Simulation summary

r²SCAN run on La2BN3 (P21/c) finished: shear modulus = 30 GPa, Young's modulus = 83 GPa
r²SCAN run on CsAlO4Te (Pnma, orthorhombic) finished: shear modulus = 13 GPa, Young's modulus = 34 GPa
r2SCAN+U run on VMnO4 (Cmcm, orthorhombic) finished: shear modulus = 41 GPa, Young's modulus = 109 GPa
r2SCAN+rVV10 run on HfBaN2 (P63/mmc, hexagonal) finished: shear modulus = 102 GPa, Young's modulus = 252 GPa